Crystal & Space group & Theory & Remark & Bulk modulus [GPa] \\
\hline
Sn3S2Se4 & Cm & PET-OMat-S+D3(BJ) (machine-learned potential) & - & 35 \\
BaSr2ZrTi2O9 & P-3m1 & MACE-MPA-0+D3(BJ) (machine-learned potential) & - & 169 \\
Na3BaSr2P3 & Amm2 & MACE-MPA-0 (machine-learned potential) & - & 40 \\
SnSi3Ge4 & P-43m & LDA & - & 77 \\
SnWO5 & Pmc21 & MACE-MPA-0 (machine-learned potential) & doubtful & 150 \\
ScTaNb2Re2 & Imm2 & PET-OMAD-S (machine-learned potential) & - & 195 \\
Al3GaSb3Bi & Pmm2 & PET-MAD-S 1.6 (machine-learned potential) & - & 49 \\
SnSi3O8 & P2 & SevenNet-l3i5 (machine-learned potential) & - & 235 \\
HfZrGe2O8 & I-4 & SevenNet-0 (machine-learned potential) & - & 208 \\
KNaNiF6 & F-43m & PBE+U & - & 31 \\
NaAgAu2F8 & I422 & PBEsol+D3(BJ) & - & 48 \\
Mg8Si3Ge & Pm-3m & r2SCAN & - & 58 \\